Formula; Theory; Remark; Result
R32 Ni3Se2(10-11) on Fm-3m BaS(100); r2SCAN+rVV10 with HSE06 band edges; this method failed a lab check: a barrier's change between two metals on one substrate; "Schottky barrier Φn 1.46 eV; Schottky barrier Φp 1.60 eV"
P63/mmc Sm(0001) on P63/mmc MoSe2(0001); r2SCAN+rVV10 with HSE06 band edges; "this method failed a lab check: a barrier's change between two metals on one substrate; 4f levels left out"; "Schottky barrier Φn 0.471 eV; Schottky barrier Φp 0.930 eV"
nickel monoaluminide (110)/hafnium oxide (101) (tetragonal zirconia structure) interface; r2SCAN+rVV10 with HSE06 band edges; -; Schottky barrier Φn 2.18 eV
tungsten(110)/lanthanum aluminate (11−20) (rhombohedral perovskite structure) interface; r2SCAN+rVV10 with HSE06 band edges; -; Schottky barrier Φn 1.46 eV
Fm-3m Al(100) on Pnma SrZrO3(010); r2SCAN+rVV10 with HSE06 band edges; this method failed a lab check: a barrier's change between two metals on one substrate; "Schottky barrier Φn 1.13 eV; Schottky barrier Φp 4.17 eV"
yttrium oxyfluoride (0001) with a hafnium(0001) overlayer; r2SCAN+rVV10 with HSE06 band edges; this method failed a lab check: a barrier's change between two metals on one substrate; "Schottky barrier Φn 1.68 eV; Schottky barrier Φp 4.98 eV"
Sr3As4(110) with a hafnium(10-11) overlayer; r2SCAN+rVV10 with HSE06 band edges; this method failed a lab check: a barrier's change between two metals on one substrate; "Schottky barrier Φn 0.139 eV; Schottky barrier Φp 0.991 eV"
ML arsenene supported on molybdenum disilicide (110); r2SCAN+rVV10 with HSE06 band edges; this method failed a lab check: a barrier's change between two contacts, against spectra; "Schottky barrier Φn 0.753 eV; Schottky barrier Φp 1.35 eV"
titanium trisulfide (101) with a Pd7Se4(100) overlayer, lattice match 2; r2SCAN+rVV10 with HSE06 band edges; this method failed a lab check: a barrier's change between two metals on one substrate; "Schottky barrier Φn 0.439 eV; Schottky barrier Φp 0.647 eV"
Hf2N2S(01-11) with a platinum(100) overlayer, lattice match 3; r2SCAN+rVV10 with HSE06 band edges; this method failed a lab check: a barrier's change between two metals on one substrate; "Schottky barrier Φn 0.761 eV; Schottky barrier Φp 0.989 eV"
lithium telluride (110) with a Ta3B2(100) overlayer; r2SCAN+rVV10 with HSE06 band edges; this method failed a lab check: a barrier's change between two metals on one substrate; "Schottky barrier Φn 1.03 eV; Schottky barrier Φp 1.89 eV"
I4/mmm MoSi2(101) on 6H SiC(10-10); r2SCAN+rVV10 with HSE06 band edges; this method failed a lab check: a barrier's change between two metals on one substrate; "Schottky barrier Φn 1.42 eV; Schottky barrier Φp 1.50 eV"
cadmium/beryllium telluride (110) metal-semiconductor junction; r2SCAN with HSE06 band edges; "this method failed a lab check: a barrier's change between two contacts on one III–V crystal; this method failed a lab check: a barrier's change between two nitrides or other such compounds on Si or Ge"; "Schottky barrier Φn 1.92 eV; Schottky barrier Φp 0.486 eV"
ML gallium selenide supported on thallium(0001); r2SCAN+rVV10 with HSE06 band edges; this method failed a lab check: a barrier's change between two contacts, against spectra; "Schottky barrier Φn 0.447 eV; Schottky barrier Φp 2.54 eV"
cubic lanthanum oxide (110) with a LaPd3(110) overlayer; r2SCAN+rVV10 with HSE06 band edges; this method failed a lab check: a barrier's change between two metals on one substrate; "Schottky barrier Φn 0.868 eV; Schottky barrier Φp 4.04 eV"
SrCaSi(100) with a copper(111) overlayer; r2SCAN+rVV10 with HSE06 band edges; this method failed a lab check: a barrier's change between two metals on one substrate; "Schottky barrier Φn 0.549 eV; Schottky barrier Φp 0.292 eV"